Calculated properties

Within HSE06, interstitial Zn in zinc-blende SiGe [F-43m] (an ordered alloy, charge +1, spin 1/2, about Td symmetry, nucleus: Si with 4 Ge at 2.40 Å, 9.91 Å from the atom with the most spin, mean of 12 alike) is found to have a N↑ − N↓ in the atom's Voronoi cell of 0.005 electrons and a p-orbital spin population in the atom's PAW sphere of 0.001 electrons.

The C–vacancy complex (C_i–V_Ru) in RuAl [#221] was studied in RPBE (remark: not checked against measurements), where its E_f − E_f,min for C sites, Ru-rich limit bounded by zero native defect formation energy equals 1.93 eV, its E_f − E_f,min for C sites, Al-rich limit bounded by zero native defect formation energy equals 0.89 eV and its E_f − E_f,min for C sites at mid-range chemical potentials equals 1.41 eV.

An O atom (neighbours Zn at 1.89 Å (which has 4 O), Zn at 1.95 Å (4 O), Zn at 1.97 Å (4 O), Zn at 2.07 Å (4 O); 3.86 Å from the defect) at an O vacancy (charge 0; the missing O was bonded to 2 In and 2 Zn; nearest metals In at 1.5 Å, Zn at 2.0 Å, In at 2.5 Å, Zn at 2.5 Å and Zn at 3.3 Å) in amorphous In-Zn-O with In:Zn = 1:5 (broadening width 1 eV, energies corrected to reproduce the experimental peak in ZnO) was studied in r2SCAN with half a core hole (remark: not checked against measurements; a learned potential made the glass; includes a lasting rearrangement of the glass), where its O K-edge XAS peak cross-section (1st of 3 peaks) equals 1.10 Mb, its peak absorption cross section at the oxygen K edge (2nd peak out of 3) equals 0.66 Mb and its O K-edge XANES intensity at the top of peak 3 of 3 (as a cross section) equals 0.41 Mb.

Within harmonic transition-state theory on rev-vdW-DF2, the reaction SiH4* → SiH3* + H* on Si-terminated NbSi2(10-12) precovered with 3.9 N(CH3)2 per nm² (1.53 nm² cell) (remark: this method missed its lab check on clean surfaces' barriers; the layer rearranges into a higher form than its reference, and a lower one may exist) is found to have a log10 of the reverse rate constant in s⁻¹ at 300 °C, per site at unit coverages of 8.3.

Within DD-PBE0 on HSE06 geometries, the Mg–P complex (Mg_Si–P_C) in 4H-SiC [#186] (4H polytype, charge +2, spin 3/2, on the quasi-cubic site of C and the quasi-cubic site of Si, about C3v symmetry, nucleus: C with 4 Si at 1.87 to 1.90 Å, 2.85 Å from the atom with the most spin, mean of 6 alike) is found to have an isotropic HFCC for ¹³C of 3.52 MHz, a dipolar ¹³C hyperfine coupling constant T (A∥ = a_iso + 2T) of 2.42 MHz and a N↑ − N↓ in the atom's Voronoi cell of 0.066 electrons.

thermal ALD of Co on Co(0001) using Co2(CO)8 and O3 (doses: 10 Pa for 2 s then 100 Pa for 10 s, with 5 s purges) was studied in a mean-field microkinetic model on RPBE//rev-vdW-DF2 (worse than guessing on published processes) (remark: this model missed its lab check; the growth of metal is probably false, as such processes give oxides; the model has no sink for the precursor's carbon, so any that stays limits growth; unlimited, CVD-like growth from an endless supply of gas), where its net Co atom uptake per ALD cycle at 100 °C equals 2300 atoms/nm², its net Co atom uptake per ALD cycle at 200 °C equals 110000 atoms/nm², its net Co atom uptake per ALD cycle at 300 °C equals 170000 atoms/nm² and its net Co atom uptake per ALD cycle at 400 °C equals 140000 atoms/nm².

Within harmonic transition-state theory on optB88-vdW//rev-vdW-DF2, the reaction RhO(chd)* → Rh(chd)* + O* on Rh(100) (chd: 1,3-cyclohexadiene) (remark: the same calculation in rev-vdW-DF2 missed its lab check on barriers) is found to have a log10 of the forward rate constant in s⁻¹ at 200 °C of 10.8, a log10 of the forward rate constant in s⁻¹ at 300 °C of 11.2, a log10 of the forward rate constant in s⁻¹ at 400 °C of 11.5 and a log10 of the reverse rate constant in s⁻¹ at 300 °C, per site at unit coverages of 10.1.

C on N's site next to Y on Al's site in wurtzite AlN [P63mc] (charge 0, spin 1/2, about C3v symmetry, nucleus: Y with 4 N at 2.16 to 2.98 Å and 1 C at 2.22 Å, part of the defect, 2.22 Å from the atom with the most spin) was studied in HSE06 (remark: the isotropic part lacks core polarization), where its ⁸⁹Y isotropic hyperfine coupling constant equals -134 MHz and its A_dip(⁸⁹Y) (A∥ = A_iso + 2A_dip) equals -12.4 MHz.

Within r2SCAN on HSE06 geometries, C on Al's site next to Zn on Al's site in alpha-Al2O3 [R-3c] (charge +3, spin 3/2, about C3 symmetry, nucleus: Al with 6 O at 1.81 to 2.03 Å, 1.93 Å from the atom with the most spin, mean of 3 alike) (remark: a state with opposed spins is lower; the ground state is unsure; the isotropic part lacks core polarization) is found to have a ²⁷Al isotropic hyperfine coupling constant of -6.81 MHz and a ²⁷Al dipolar hyperfine coupling b (A_∥ = a_iso + 2b) of 0.31 MHz.

the CF3C(O)CHC(CF)O* → CF2C(O)CHC(CF)O* + F* step on the (101) face of Al/Cu-terminated θ-CuAl2 was studied in rev-vdW-DF2 (remark: not checked against measurements), where its reaction energy for separately adsorbed reactants and products equals -0.65 eV.

The C–In complex (C_O–In_Hf) in baddeleyite-type HfO2 (charge 0, spin 1/2, on the O site with 3 Hf at a mean 2.08 Å, about C1 symmetry, nucleus: O with 4 Hf at 2.12 to 2.26 Å, 2.64 Å from the atom with the most spin) was studied in PBEsol on HSE06 geometries, where its a_iso(¹⁷O) equals -10.4 MHz, its ¹⁷O anisotropic hfi parameter (A∥ − a)/2 equals -3.40 MHz, its ¹⁷O quadrupole coupling constant equals -0.76 MHz and its N↑ − N↓ in the atom's Voronoi cell equals 0.025 electrons.

Within PBEsol on HSE06 geometries, F on O's site next to Y on Ge's site in α-quartz GeO2 [P3121] (charge +1, spin 1/2, about C1 symmetry, nucleus: Ge with 4 O at 1.71 to 1.77 Å, 4.03 Å from the atom with the most spin) (remark: the isotropic part lacks core polarization) is found to have an isotropic ⁷³Ge hyperfine constant of 3.35 MHz and a ⁷³Ge anisotropic hf coupling A_aniso (A∥ = A_iso + 2A_aniso) of -0.11 MHz.

The removal of one surface atom as H2O(g) on initially bare anatase TiO2(001) surface at an adsorbed HF coverage of 3.1 nm⁻² (surface area of 1.28 nm² per cell) was studied in rev-vdW-DF2//r2SCAN+rVV10 (remark: not checked against measurements; a rebuilt layer, which a real surface needn't reach; an upper bound; the starting surface has a lower form), where its removal energy of the most easily removed site found, with surface species providing any ligands equals 0.84 eV.

substitutional Ga at a top-layer Si site of the Si-terminated ZrSi2(021) surface (cell axes ordered c < a < b) was studied in rev-vdW-DF2, where its Ga z-coordinate relative to the top atoms of the clean slab (positive towards vacuum) equals 0.26 angstrom, its displacement Δr of Ga from its nominal lattice site equals 0.26 angstrom, its distance from the gallium atom to its nearest silicon neighbor equals 2.52 angstrom, its distance from the gallium atom to its nearest zirconium neighbor equals 2.89 angstrom, its partial charge on Ga from Bader analysis equals -0.36 e and its maximum host-atom displacement equals 0.08 angstrom.

Within HSE06 on r2SCAN geometries, an O atom (bonded to 2 In and 2 Zn; 3.06 Å from the defect) at an O vacancy (charge +2; the missing O was bonded to 4 Zn; nearest metals Zn at 1.9 Å, Zn at 2.1 Å, Zn at 2.4 Å, Zn at 2.9 Å and Zn at 2.9 Å) in amorphous In-Zn-O with In:Zn = 1:3 (remark: such values missed their lab check; a learned potential made the glass) is found to have a NQCC C_Q for ¹⁷O of -1.33 MHz.

nitrogen substituting for oxygen together with added fluorine near the amorphous HfO2/amorphous In2O3 interface (z = 5.5 Å into amorphous In2O3, with z = 0 at interface 1) was studied in HSE06 (remark: one site in one model; its depth differs with its charge), where its spin-only total magnetic moment of the supercell, charge state +6 equals 0.00 Bohr magnetons.

The etch step (*N)3SiF + H(g) → (*N)2SiF• + *NH (H• breaking the Si-N back bond, from the N side) on amorphous Si3N4 with 4.3 F and 4.3 NH per nm² (at a site with one Si that starts bonded to F at 1.58, N at 1.73, N at 1.77 and N at 1.80 Å, whose 1.73 Å bond breaks, 1.16 nm² cell) was studied in RPBE//r2SCAN+rVV10 (remark: not checked against measurements; its edge-sharing tetrahedra may be unusually reactive; one patch of a glass that a learned potential made; one site of one small amorphous model; other bonds change too; the surface is metastable, as it has a lower form), where its reaction energy from separated reactants to product equals 1.08 eV.

An In atom (bonded to 5 O; 3.97 Å from the defect) at an O vacancy (charge 0; the missing O was bonded to 3 In and 2 Zn; nearest metals In at 1.5 Å, In at 2.3 Å, In at 2.4 Å, Zn at 2.4 Å and Zn at 2.5 Å) in amorphous In-Ga-Zn oxide (In:Ga:Zn = 4:1:1) was studied in r2SCAN (remark: not checked against measurements; a learned potential made the glass; with the core hole its sign may differ), where its initial-state ΔBE(In 1s) vs. the In mean in the defect-free film equals 0.23 eV and its defect-induced initial-state shift in the In 1s binding energy of the same atom equals 0.15 eV.

Within HSE06 on r2SCAN geometries, an O atom (bonded to 2 Ga and 1 Zn; 2.42 Å from the defect) at an O vacancy (charge +2; the missing O was bonded to 2 Ga and 1 Zn; nearest metals Ga at 2.1 Å, Ga at 2.4 Å, Ga at 2.8 Å, Ga at 3.0 Å and Zn at 3.2 Å) in In-Ga-Zn oxide (amorphous, 1:4:1 metal atomic ratio) (remark: such values missed their lab check; a learned potential made the glass) is found to have a NQCC C_Q for ¹⁷O of 5.26 MHz.

Within PBEsol ΔSCF on r2SCAN+rVV10 geometries, a C atom (bonded to 3 H and S) of intact adsorbed MeSH on TaN(100) (cubic, clean, distorted) (adsorbate coverage of 0.65 per nm²) (remark: its lab check passed, but had no case like this; the thin slab distorts; the surface is metastable, as it has a lower form; the slab is probably too thin, so it may be 0.4 eV off) is found to have a binding energy of the C 1s photoemission line (zero at the Fermi level, calibrated using one measured line) of 286.03 eV.

Within rev-vdW-DF2, the elementary step Si2Cl6* → SiCl2SiCl3* + Cl* on the Si termination of TaSi2(10-12) at 6.5 nm⁻² Br precoverage (in-plane cell area 1.53 nm²) (remark: this method missed its lab check on clean surfaces' barriers; the barrier may be too high, as the path starts above the reactants' lowest state; the layer rearranges into a higher form than its reference, and a lower one may exist; DFT didn't follow the whole path) is found to have a reaction barrier measured from the adsorbed reactant of 2.24 eV, a transition-state level on the energy profile, with the gas-phase reactant as zero of 1.80 eV and a transition-state destabilisation relative to the clean surface, both energies referenced to the gas (positive = less stable) of 2.01 eV.

Within r2SCAN on r2SCAN+rVV10 geometries, reacted SiMe3Cl (split into C3H9Si (on O) and Cl (on Ga)) on hydroxylated β-Ga2O3(010), with 5.8 terminal OH and 5.8 bridging OH per nm² (coverage 0.73 per nm²) (remark: other products may be lower) is found to have an adsorbate-induced vacuum level shift relative to the adsorbate-free surface of -0.12 eV.

The N–Si complex (N_O–Si_La) in hexagonal La2O3 [#164] (charge 0, at a 4-fold site of O, C1 but nearly Cs symmetry, atom: the defect's N, with 1 Si, 3 La and 3 O as neighbours) was studied in r2SCAN, where its Einstein wavenumber ν̃_E in the stiffest direction with the remaining atoms held fixed equals 756 cm-1, its ν̃_E (intermediate-stiffness axis, all other atoms fixed) equals 399 cm-1 and its Einstein-oscillator wavenumber ν̃_E for one atom vibrating along its axis of smallest force constant in an otherwise rigid lattice equals 366 cm-1.

An O atom (in C3H9O4Si; bonded to O and C) of the adsorbed product of the step O-SiHMe(OEt)* + O3 → O-SiH(OEt)(OOOMe)* (earlier: SiHMe(OEt)2 binds at O-H and loses OEt as EtOH) on α-cristobalite SiO2(101) with 4.9 single silanols per nm² (coverage 0.61 per nm²) was studied in r2SCAN on r2SCAN+rVV10 geometries (remark: the product may have lower forms; less sure, as electrons probably drifted into a level that the hole pulls down), where its Bader atomic charge q(O) in the core-hole final state, hole charge counted equals -0.29 e and its Bader electrons gained by the adsorbate upon core-hole creation (overestimates the charge transfer) equals 0.06.

Within r2SCAN+rVV10//rev-vdW-DF2, the reaction Co(CH3CH(CH2)NC(CH3)NCH(CH3)CH3)* → Co* + CH3CH(CH2)NC(CH3)NCH(CH3)CH3* on Co/Si-terminated CoSi(100) precovered with 15.4 Si per nm² (1.56 nm² cell) (remark: the same calculation in rev-vdW-DF2 missed its lab check on clean surfaces' barriers; the surface itself rearranges; the layer is metastable; the slab's lower magnetic state isn't used; it binds differently on the clean surface; the clean surface's cell may differ in width) is found to have a transition-state destabilisation relative to the clean surface, both energies referenced to the gas (positive = less stable) of -0.84 eV.

The reaction Al* + 3 F* + 2 CF3COOH(g) → Al vacancy + AlF(CF3COO)2(g) + 2 HF(g) at a top Al atom (originally bonded to 5 F) on (01-12) surface of α-AlF3 at its pentacoordinate site (surface area of 1.92 nm² per cell) was studied in RPBE//r2SCAN+rVV10 (remark: r2SCAN+rVV10 missed its lab check on which materials etch), where its net reaction energy per atom removed equals 3.46 eV.

Within HSE06, C on S's site in stibnite Sb2S3 [Pnma] (on the 4c site with 3 Sb neighbours at a mean 2.72 Å, with the pure elements as reservoirs) (remark: an unsure finite-size correction; not checked against measurements) is found to have a ΔE_f(q = +6) with the Fermi energy at the VBM of -0.67 eV.

Within harmonic transition-state theory on optB88-vdW//rev-vdW-DF2, the reaction Ni(CH2CHCH2)(Cp)* → Ni(CH2CCH2)(Cp)* + H* on Ni-terminated δ-Ni2Si(100) (axes b < a < c) precovered with 1.9 CH2CHCH2 per nm² (in-plane cell area 1.05 nm²) (remark: the same calculation in rev-vdW-DF2 missed its lab check on clean surfaces' barriers; the layer rearranges into a higher form than its reference, and a lower one may exist; an adsorbate's ring lies on the surface, and has nearly left its metal; close to its periodic image, so may depend on the cell's size; DFT didn't follow the whole path; may be too fast, as any rise to the separated fragments isn't counted) is found to have a log10 of the forward rate constant in s⁻¹ at 200 °C of 1.3, a log10 of the forward rate constant in s⁻¹ at 300 °C of 3.4 and a log10 of the forward rate constant in s⁻¹ at 400 °C of 4.8.

Within CCSD(T)//ωB97X-D3(BJ), the gas-phase DEA channel HfCl3(NSi2H6) + e⁻ → HfCl3 + NSi2H6⁻ (remark: not checked against measurements) is found to have an E_th (thermochemical, 0 K) of 2.05 eV.

Within LDA, (Mg, Sn)-codoped GaN in the rocksalt structure (16.7% and 16.7% of cation sites, respectively) (no applied stress, one SQS realization with cell contents Ga32Mg8Sn8N48) (remark: the same calculation in r2SCAN+rVV10 missed its lab check) is found to have an energy relative to the wurtzite phase of 538.2 meV per formula unit.

α-PbO2-structured TiO2 with 1 Ti replaced by P and 1 O replaced by N in a cell of 16 formula units (lowest-energy configuration found, zero stress) was studied in HSE06 on r2SCAN+rVV10 geometries (remark: the same calculation in r2SCAN+rVV10 missed its lab check; the rutile cell is partly reconstructed; the rutile cell can't hold a distortion that may lower it; these methods wrongly put other TiO2 phases below rutile; the α-PbO2-type cell's phonons weren't tested), where its total energy with respect to the rutile phase equals 32.9 meV per formula unit.

the exchange reaction TiH3Cl(g) + BH3(g) → TiH4(g) + BH2Cl(g) was studied in r2SCAN-D4//ωB97X-D3(BJ) (remark: not checked against measurements), where its enthalpy of reaction at 298 K equals 121.1 kJ/mol.